First-principles data

Calculations on AgMnIrO6 (space group #163) with DFT (r2SCAN) yield a plasma frequency of 1.63 eV, a v_F,rms of 2.16 ×10⁵ m/s, a ρ_0 × λ of 43.2 ×10⁻¹⁶ Ω m², a minimum plasma energy ħω_p of 1.56 eV, a maximum Drude plasma frequency of 1.76 eV and a product of resistivity and electron mean free path along the most favourable axis of 37.8 ×10⁻¹⁶ Ω m². With r²SCAN+rVV10, we obtain for La3TeS2 (space group P-3m1) a plasma frequency of 3.69 eV, a v_F,rms of 5.23 ×10⁵ m/s and a ρ_0 × λ of 19.9 ×10⁻¹⁶ Ω m². With DFT (r2SCAN), we obtain for Ni14RhCu (space group #38) a plasma frequency of 4.98 eV, a v_F,rms of 2.89 ×10⁵ m/s, a ρ_0 × λ of 8.31 ×10⁻¹⁶ Ω m², a minimum plasma energy ħω_p of 4.57 eV, a maximum Drude plasma frequency of 5.18 eV and a product of resistivity and electron mean free path along the most favourable axis of 7.55 ×10⁻¹⁶ Ω m². Calculations on YRuAsO (space group #129) with DFT (r2SCAN) yield a plasma frequency of 2.80 eV, a v_F,rms of 4.58 ×10⁵ m/s, a ρ_0 × λ of 29.8 ×10⁻¹⁶ Ω m², a minimum plasma energy ħω_p of 0.40 eV, a maximum Drude plasma frequency of 3.41 eV and a product of resistivity and electron mean free path along the most favourable axis of 20.0 ×10⁻¹⁶ Ω m². With DFT (r2SCAN), we obtain for CaB2C2 (space group #127) a plasma frequency of 2.31 eV, a v_F,rms of 4.51 ×10⁵ m/s, a ρ_0 × λ of 42.2 ×10⁻¹⁶ Ω m², a minimum plasma energy ħω_p of 2.30 eV, a maximum Drude plasma frequency of 2.33 eV and a product of resistivity and electron mean free path along the most favourable axis of 35.9 ×10⁻¹⁶ Ω m². Calculations on Mg2Ir5BeB2 (space group #127) with DFT (r2SCAN) yield a plasma frequency of 5.06 eV, a v_F,rms of 5.77 ×10⁵ m/s, a ρ_0 × λ of 13.0 ×10⁻¹⁶ Ω m², a minimum plasma energy ħω_p of 3.41 eV, a maximum Drude plasma frequency of 7.32 eV and a product of resistivity and electron mean free path along the most favourable axis of 6.55 ×10⁻¹⁶ Ω m². With DFT (r2SCAN), we obtain for Zr3RhS (space group Cmcm) a plasma frequency of 3.12 eV, a v_F,rms of 4.45 ×10⁵ m/s, a ρ_0 × λ of 23.7 ×10⁻¹⁶ Ω m², a minimum plasma energy ħω_p of 2.12 eV, a maximum Drude plasma frequency of 4.00 eV and a product of resistivity and electron mean free path along the most favourable axis of 16.2 ×10⁻¹⁶ Ω m². With DFT (r2SCAN), we obtain for LaAu3In4 (space group #123) a plasma frequency of 5.39 eV, a v_F,rms of 7.88 ×10⁵ m/s, a ρ_0 × λ of 14.1 ×10⁻¹⁶ Ω m², a minimum plasma energy ħω_p of 3.69 eV, a maximum Drude plasma frequency of 6.06 eV and a product of resistivity and electron mean free path along the most favourable axis of 11.2 ×10⁻¹⁶ Ω m². Calculations on NdOs2Si2 (space group I4/mmm) with DFT (r2SCAN) yield a plasma frequency of 4.75 eV, a v_F,rms of 5.63 ×10⁵ m/s, a ρ_0 × λ of 13.3 ×10⁻¹⁶ Ω m², a minimum plasma energy ħω_p of 4.04 eV, a maximum Drude plasma frequency of 5.91 eV and a product of resistivity and electron mean free path along the most favourable axis of 9.36 ×10⁻¹⁶ Ω m². With DFT (r2SCAN), we obtain for Sc6Rh5Al (space group #71) a plasma frequency of 3.06 eV, a v_F,rms of 3.94 ×10⁵ m/s, a ρ_0 × λ of 22.1 ×10⁻¹⁶ Ω m², a minimum plasma energy ħω_p of 2.96 eV, a maximum Drude plasma frequency of 3.14 eV and a product of resistivity and electron mean free path along the most favourable axis of 21.0 ×10⁻¹⁶ Ω m². Calculations on TaCrAlC (space group #186) with DFT (r2SCAN) yield a plasma frequency of 1.96 eV, a v_F,rms of 2.43 ×10⁵ m/s, a ρ_0 × λ of 34.0 ×10⁻¹⁶ Ω m², a minimum plasma energy ħω_p of 1.43 eV, a maximum Drude plasma frequency of 2.18 eV and a product of resistivity and electron mean free path along the most favourable axis of 29.0 ×10⁻¹⁶ Ω m². Calculations on NiRh3B2 (space group #12) with DFT (r2SCAN) yield a plasma frequency of 4.43 eV, a v_F,rms of 3.82 ×10⁵ m/s, a ρ_0 × λ of 10.4 ×10⁻¹⁶ Ω m², a minimum plasma energy ħω_p of 4.00 eV, a maximum Drude plasma frequency of 4.90 eV and a product of resistivity and electron mean free path along the most favourable axis of 8.83 ×10⁻¹⁶ Ω m². Calculations on K3SrCe2S6 (space group #12) with r²SCAN+rVV10 yield a plasma frequency of 0.12 eV, a v_F,rms of 0.11 ×10⁵ m/s, a ρ_0 × λ of 376 ×10⁻¹⁶ Ω m², a minimum plasma energy ħω_p of 0.01 eV, a maximum Drude plasma frequency of 0.19 eV and a product of resistivity and electron mean free path along the most favourable axis of 168 ×10⁻¹⁶ Ω m². Calculations on Nb4V2In3C3 (space group C2/c) with DFT (r2SCAN) yield a plasma frequency of 3.23 eV, a v_F,rms of 3.45 ×10⁵ m/s, a ρ_0 × λ of 17.4 ×10⁻¹⁶ Ω m², a minimum plasma energy ħω_p of 2.48 eV, a maximum Drude plasma frequency of 3.59 eV and a product of resistivity and electron mean free path along the most favourable axis of 14.6 ×10⁻¹⁶ Ω m². Calculations on ZrPt9Zn2 (space group #123) with DFT (r2SCAN) yield a plasma frequency of 4.49 eV, a v_F,rms of 4.11 ×10⁵ m/s, a ρ_0 × λ of 10.8 ×10⁻¹⁶ Ω m², a minimum plasma energy ħω_p of 3.34 eV, a maximum Drude plasma frequency of 4.97 eV and a product of resistivity and electron mean free path along the most favourable axis of 8.82 ×10⁻¹⁶ Ω m². With DFT (r2SCAN), we obtain for V5CrMn4 (space group P4/mmm) a plasma frequency of 3.61 eV, a v_F,rms of 3.87 ×10⁵ m/s, a ρ_0 × λ of 16.4 ×10⁻¹⁶ Ω m², a minimum plasma energy ħω_p of 3.14 eV, a maximum Drude plasma frequency of 3.83 eV and a product of resistivity and electron mean free path along the most favourable axis of 14.4 ×10⁻¹⁶ Ω m².